DFT results

DFT (LDA) predicts that the (11-20) surface of InGa2Al2As5 (space group R3m) (6.1 Å film) has an electron affinity of 5.12 eV.
DFT-r2SCAN gives a S substitutional on N (SN) (next to 2 Al and 2 Ga) in GaAl₂N₃ (space group P2, #3) (1/12 substitution) a substitution energy of 3.37 eV.
PET-OMat-S (machine-learned potential) gives HfTiVN₃ (space group Imm2, #44) a lowest optical phonon at the zone centre (negative if imaginary) of 123.9 cm⁻¹.
DFT-PBEsol predicts that the B2 YIr(110) surface (space group Pm3̄m, #221) (d_slab = 4.8 Å) has a surface energy of 1.41 J/m².
DFT-PBE predicts that a (11-20) film of CdHgTe₂ (≈7-Å-thick layer, film plane {110} in the underlying cubic frame, outermost Te exchanged for S) has a mean distance to the nearest neighbour of 2.641 Å, a height between the outermost atoms of 4.279 Å and a distance from a replaced site to the nearest atom of the rest of the film of 2.584 Å.
DFT-PBEsol gives a neutral Si vacancy (VSi) in spinel Mg₂SiO₄ (56-site supercell) a net spin moment of the cell of 4.001 μB and a largest spin moment on one atom of 0.587 μB.
DFT-PBEsol predicts that Sb4AsPS4 (space group Cm) has a volume of 22.8 Å³ per atom.
optB88-vdW predicts that a (001) film of TiCu₂ (thickness t ≈ 9 Å (ordered-cell indices), Si substitution at the outermost Cu sites) has a work function of 3.39 eV.
DFT-PBEsol gives the MgZn₃O₄(112̄0) surface (space group P3m1, #156) (d_slab = 6.5 Å) an ionization energy of 5.92 eV.
revTPSS gives Ni₂Pt₂GeSi₃ (space group Pm, #6) (remark: doubtful: it includes the strain energy of another functional's geometry) an energy of mixing from Pt4GeSi3 and Ni4GeSi3 in the Pm structure of 20.92 meV/atom.
DFT-PBE predicts that the (11-20) surface of NaNdS2 (space group R-3m) (4.1 Å film) has a surface energy of 0.60 J/m².
HSE06@PBE predicts that the (111) surface of Cs2SnI6 (space group Fm-3m) (7.0 Å film) has a calculated smallest direct gap of 1.463 eV.